First-principles data

We ran HSE06 on r²SCAN geometries on a Zn atom (bonded to 4 O at 1.93 to 2.01 Å) (the higher in coupling of 2 such) in amorphous InGaZnO_x (In/Ga/Zn molar ratio 1/1/4) (defect-free, melt-quenched sample 1) (remark: such values missed their lab check; a learned potential made the glass) and found that its quadrupole coupling C_Q of ⁶⁷Zn is 16.8 MHz.
We ran r2SCAN meta-GGA on a Zn atom (bonded to 4 O; 3.54 Å from the defect) at an O vacancy holding two H (charge 0; as two H on metals; the missing O was bonded to 1 In, 1 Ga and 2 Zn; nearest metals Ga at 1.8 Å, Zn at 2.0 Å, In at 2.2 Å, Zn at 2.3 Å and In at 3.6 Å) in amorphous InGaZnO4 (cooled at 270 K/ps) (remark: such values missed their lab check; a learned potential made the glass) and found that its quadrupole coupling C_Q of ⁶⁷Zn is 24.5 MHz and its field-gradient asymmetry η is 0.36.
We ran r2SCAN meta-GGA on a Zn atom (bonded to 3 O; to 4 O without the defect; 2.73 Å from the defect) at interstitial H (charge -1; as H on metal; nearest metals Zn at 1.6 Å, Zn at 1.7 Å, Zn at 2.7 Å, Zn at 3.0 Å and Zn at 3.0 Å) in amorphous InGaZnO_x (In/Ga/Zn molar ratio 1/3/6) (remark: such values missed their lab check; a learned potential made the glass; usually not the lowest form at this charge; the sign means little, as η is near 1) and found that its quadrupole coupling C_Q of ⁶⁷Zn is 41.5 MHz and its field-gradient asymmetry η is 0.95.
When a Zn atom (bonded to 4 O at 1.93 to 2.03 Å) in amorphous In-Zn oxide (In:Zn = 1:3) (defect-free, quenched sample 3) is calculated with r2SCAN meta-GGA (remark: such values missed their lab check; a learned potential made the glass), the quadrupole coupling C_Q of ⁶⁷Zn is 16.0 MHz and the field-gradient asymmetry η is 0.81.
We ran LAK on r²SCAN geometries on a Zn atom (with a share of the trapped electrons; neighbours O at 1.94, 1.98 and 2.21 Å; nearest metal In at 2.71 Å; 4.77 Å from the defect) at interstitial H (charge -1; as a hydroxyl; nearest metals In at 2.6 Å, Zn at 2.7 Å, In at 2.7 Å, In at 2.7 Å and In at 2.8 Å) in amorphous In-Ga-Zn oxide (In:Ga:Zn = 2:1:2) (remark: such values missed their lab check; a learned potential made the glass; it may ionize in a larger cell; metals trap two of the electrons, and in HSE06 such forms are almost never as stable as charge +1; includes a lasting rearrangement of the glass) and found that its quadrupole coupling C_Q of ⁶⁷Zn is -23.9 MHz and its field-gradient asymmetry η is 0.56.
We ran HSE06 on r²SCAN geometries on a Zn atom (bonded to 4 O; 3.41 Å from the defect) at an O vacancy (charge +2; the missing O was bonded to 2 In and 1 Ga; nearest metals In at 2.2 Å, In at 2.5 Å, Ga at 3.0 Å, Ga at 3.1 Å and In at 3.3 Å) in amorphous InGaZnO_x (In/Ga/Zn molar ratio 3/1/2) (remark: such values missed their lab check; a learned potential made the glass; includes a lasting rearrangement of the glass) and found that its quadrupole coupling C_Q of ⁶⁷Zn is 17.8 MHz.
We ran HSE06 on r²SCAN geometries on a Zn atom (bonded to 5 O; 3.42 Å from the defect) at interstitial H (charge -1; as H on metal; nearest metals Zn at 1.6 Å, In at 2.1 Å, Zn at 2.6 Å, Zn at 3.2 Å and Zn at 3.2 Å) in a-InZnO (In:Zn = 1:5) (remark: such values missed their lab check; a learned potential made the glass; usually not the lowest form at this charge) and found that its quadrupole coupling C_Q of ⁶⁷Zn is -21.1 MHz.
When a Zn atom (bonded to 4 O; to 5 O without the defect; 3.49 Å from the defect) at interstitial H (charge -1; as H on metal; nearest metals Zn at 1.6 Å, In at 2.1 Å, Ga at 2.7 Å, Zn at 2.8 Å and In at 3.2 Å) in amorphous InGaZnO_x (In/Ga/Zn molar ratio 2/1/1) is calculated with LAK on r²SCAN geometries (remark: such values missed their lab check; a learned potential made the glass; usually not the lowest form at this charge), the quadrupole coupling C_Q of ⁶⁷Zn is -19.4 MHz.
We ran LAK on r²SCAN geometries on a Zn atom (bonded to 4 O; 3.24 Å from the defect) at interstitial H (charge -1; as a hydroxyl; nearest metals In at 2.4 Å, In at 2.6 Å, In at 2.6 Å, Ga at 2.7 Å and In at 3.0 Å) in amorphous InGaZnO_x (In/Ga/Zn molar ratio 5/1/3) (remark: such values missed their lab check; a learned potential made the glass; the structure isn't a minimum in HSE06; it may ionize in a larger cell; metals trap two of the electrons, and in HSE06 such forms are almost never as stable as charge +1) and found that its quadrupole coupling C_Q of ⁶⁷Zn is 17.9 MHz.
We ran LAK on r²SCAN geometries on a Zn atom (bonded to 4 O at 1.94 to 1.99 Å) in amorphous InGaZnO_x (In/Ga/Zn molar ratio 1/1/2) (defect-free, melt-quenched sample 2) (remark: such values missed their lab check; a learned potential made the glass) and found that its quadrupole coupling C_Q of ⁶⁷Zn is 10.3 MHz.
We ran HSE06 on r²SCAN geometries on a Zn atom (neighbours O at 1.97, 2.02 and 2.06 Å; H at 1.62 Å; nearest metal Zn at 2.69 Å; 1.62 Å from the defect) at interstitial H (charge -1; as H on metal; nearest metals Zn at 1.6 Å, Zn at 1.7 Å, Zn at 3.2 Å, Zn at 3.2 Å and Zn at 3.2 Å) in a-GaZnO (Ga:Zn = 1:5) (remark: such values missed their lab check; a learned potential made the glass; usually not the lowest form at this charge) and found that its quadrupole coupling C_Q of ⁶⁷Zn is -20.4 MHz and its field-gradient asymmetry η is 0.52.